Simulation summary

| Crystal | Symmetry | Case | Theory | Remark | Result |
|---|---|---|---|---|---|
| NbRuPdCu | Pmmm | - | HSE06 | without LO-TO splitting | ω_max(Γ) 239 cm^-1 |
| TaMoIr₂ | I4̄m2 | lattice fixed to that of TaFeIr₂ | rev-vdW-DF2 | - | average DOS within approximately ±0.2 eV of the Fermi level 0.810 states/eV per atom; average Fermi velocity 4.585 10⁵ m/s |
| NaAlAsH | P63mc | - | PBE0 | - | average volume per atom 19 Å^3/atom |
| LaCu₂HgSi | I4mm | - | r2SCAN+SOC | - | average DOS within approximately ±0.2 eV of the Fermi level 0.449 states/eV per atom |
| AlSiCN | P3m1 | ε_[112̄0] = -2.4%, uniaxial | PET-OMAD-S (machine-learned potential) | - | average volume per atom 10 Å^3/atom |
| Ti₃Ir₂Pt | P4/mmm | +1.2% biaxial strain parallel to (001) | r2SCAN | - | min. optical phonon freq. at Γ (imag. as negative) 60.70 cm^-1 |
| TaAg2 | Cmcm | - | HSE06 | - | calculated band gap 0.0 eV |
| ZnIn₄N₄S | R3m | +1% biaxial strain parallel to (0001) | PBEsol | - | min. optical phonon freq. at Γ (imag. as negative) 43.00 cm^-1 |
| Sn₃S₂Se₄ | P3m1 | - | HSE06+D3(BJ) | - | elastic tensor component C13 17.36 GPa; elastic tensor component C33 40.01 GPa; elastic tensor component C44 13.72 GPa; νH 0.244 |
| BAl₄Sb₅ | Cm | - | AM05 | - | ΔEf 0.1 eV per atom |
| ZrRhNiCu | Pmmm | ε_[001] = +3%, uniaxial | HSE06 | - | min. optical phonon freq. at Γ (imag. as negative) 136.1 cm^-1 |
| CaZnO₂ | Cmcm | - | HSE06 | - | calculated band gap 3.9 eV |